[HSE06@PBE] C5Si3 (Cm, monoclinic), freestanding sheet, 2-layer stack (remark: doubtful: the k-points may have missed a band edge, or a crossing of bands): ionization potential (IP) = 5.41 eV